Simulation summary

Within PBEsol, a neutral O interstitial (Oᵢ) in rhombohedral Li₂TaNbO₆ (R3, No. 146) (40-atom cell) is found to have a largest shift of a host atom of 0.776 Å.

A substitutional P impurity at the S site (P_S) in tetragonal FeIn₂S₄ (iron thioindate) (I4₁/amd, No. 141) (1 in 16) was studied in LDA (remark: doubtful: it includes the strain energy of another functional's geometry), where its substitution energy equals 1.83 eV.

Within PBEsol+D3(BJ), the orthorhombic Pb₃GeSn₂(010) surface (Imm2, No. 44) (20.9 Å film) is found to have a density of states within about 0.2 eV of the Fermi level of 0.263 states/eV per atom.

Within HSEsol, the (010) surface of Al3InP2Sb2 (Cm) (6.3 Å film) is found to have a calculated band gap of 0.91 eV.

Within HSE06, a (010) thin film of TaTiSi₂ (about 10 Å thick (on the ordered crystal's own axes), with Nb for the outermost Ta) is found to have a work function of 4.03 eV.

The (11-20) surface of Ga3AlAs3Sb (P3m1) (4.1 Å film) was studied in PET-OMAD-S (machine-learned potential), where its surface energy equals 0.52 J/m2.

the B2 HfCo(110) surface (Pm3̄m, No. 221) (11.0 Å film) was studied in PBE (remark: not the ground state; doubtful: it includes the strain energy of another functional's geometry), where its surface energy equals 1.80 J/m2.

the tetragonal Rb₅H₄Cl(001) surface (I4/mmm, No. 139) (6.2 Å film) was studied in PBE, where its ionization potential equals 3.62 eV.

Within rigid-ion Morse (force field), the (110) surface of stishovite (silicon dioxide) (P4₂/mnm, No. 136) (6.0 Å film) is found to have a surface energy of 1.64 J/m2. Experiment gives SiO2 (amorphous) a mean surface energy of 0.26 J/m² (296 K, total surface energy (enthalpy), heat of solution).

monoclinic Zr₂TaTiSi₈ (Cm, No. 8) was studied in PBE, where its density of states within about 0.4 eV of the Fermi level equals 0.358 states/eV per atom and its energy of mixing from ZrTiSi4 and ZrTaSi4 in the Amm2 structure equals -4.750 meV/atom.

The (11-20) surface of Al3PAs2 (P3m1) (8.0 Å film) was studied in PBE, where its calculated band gap equals 1.23 eV.

Within LDA, a substitutional Sn impurity at the Ga site (Sn_Ga) (site 3 of 4) in monoclinic InGa₄As₅ (Cm, No. 8) (1 in 12) is found to have a calculated gap between filled and empty levels of 0.000 eV.

A substitutional Sn impurity at the Ge site (Sn_Ge) (next to 1 Ge and 3 Si) in trigonal Ge₃Si₃C₂ (P3m1, No. 156) (1 in 12) was studied in vdW-DF-cx (remark: doubtful: it includes the strain energy of another functional's geometry), where its substitution energy equals 1.12 eV.

A substitutional Ag impurity at the Zn site (Ag_Zn) in zinc blende ZnS (F4̄3m, No. 216) (25% Ag) was studied in LDA (remark: doubtful), where its net spin moment of the cell equals 0.304 μB and its largest spin moment on one atom equals 0.069 μB.

A freestanding sheet of trigonal VTeSe (P3m1, No. 156) (1 layer) was studied in LDA (remark: doubtful), where its work function equals 5.27 eV.

Within PET-OMat-S (machine-learned potential), the neutral C interstitial (Cᵢ) in tetragonal Nb₃Sb (P4₂/mmc, No. 131) (under -2.4% of biaxial strain in the (001) plane, 32-atom cell, Nb-rich) is found to have a formation energy of 2.38 eV.

the CsCl-type TiFe(110) surface (6.2 Å film) was studied in EAM (force field), where its surface energy equals 1.79 J/m2.

Within vdW-DF, the orthorhombic TiPdSi₂(100) surface (Pmn2₁, No. 31) (3.9 Å film) is found to have a density of states within about 0.2 eV of the Fermi level of 0.800 states/eV per atom.

Within PET-OMAD-S (machine-learned potential), the rhombohedral Ga₄C₃(112̄0) surface (R3̄m, No. 166) (6.7 Å film) is found to have a surface energy of 1.36 J/m2.

Within PBEsol, trigonal Al₂Cu (P3̄m1, No. 164) is found to have a lattice constant a of 2.849 Å and a lattice constant c of 6.141 Å.

Within r²SCAN+rVV10, a freestanding sheet of 1T-chromium ditelluride (4 layers) is found to have a magnetic moment of 0.85 μB/atom.

Within PET-OMat-S (machine-learned potential), a neutral Si monovacancy (V_Si) (4-fold site) in tetragonal Si₈C₅Ge₃ (P4̄, No. 81) (32-atom cell, from the pure elements) is found to have a formation energy of 2.16 eV.

Within LDA, orthorhombic Ni₂GeSi (Pmc2₁, No. 26) (remark: doubtful: it includes the strain energy of another functional's geometry) is found to have a formation energy of -0.48 eV/atom.

the rhombohedral Si₂CGe(112̄0) surface (R3m, No. 160) (10.1 Å film) was studied in PBEsol (remark: doubtful: the cells may differ in a second way, such as a distortion that only some of them made, so their differences needn't come from the stated change), where its surface energy equals 0.56 J/m2.

Within PBEsol, a (010) thin film of TiSi₂ (titanium disilicide) (about 10 Å thick) is found to have a work function of 4.67 eV.

A substitutional Cl impurity at the Te site (Cl_Te) in sphalerite zinc telluride (1 in 16) was studied in PBEsol (remark: doubtful: it includes the strain energy of another functional's geometry), where its substitution energy equals 0.69 eV.

VWSi4 (Cmmm) was studied in PBEsol, where its formation energy equals -0.48 eV/atom.

A neutral Te interstitial in Hg2SeTe (R3m) (28-atom cell) was studied in PBEsol, where its calculated gap between filled and empty levels equals 0.000 eV.

Zn substituting for Ga in GaP (I-4m2) (under +2.4% of biaxial strain in the (001) plane, 1 in 16) was studied in PBEsol+D3 (remark: doubtful: it includes the strain energy of another functional's geometry), where its substitution energy equals 0.71 eV.

Within PBE+D3(BJ), a freestanding sheet of Bi₂Sb₄Te₉ is found to have an electron affinity of 4.35 eV.

Within PBEsol, the monoclinic AlGa₃N₄(010) surface (Cm, No. 8) (6.3 Å film) is found to have an electron affinity of 3.88 eV.

Within LDA, a neutral As-on-Ni antisite defect (As_Ni) in nickeline (nickel arsenide) (P6₃/mmc, No. 194) (32-atom cell) is found to have a density of states within about 0.4 eV of the Fermi level of 0.540 states/eV per atom.